Computed values

MS2 predicts that Zn3Se2S (space group Cmc21) (remark: doubtful: it includes the strain energy of another functional's geometry) has an energy of mixing ΔE_mix (reference states: ZnS and ZnSe, both in space group P63mc) of 4.711 meV per atom.
r2SCAN gives orthorhombic V₂TaSn (space group No. 63) ((001) in-plane biaxial strain of -1.5%) a V/N of 16 Å³ per atom.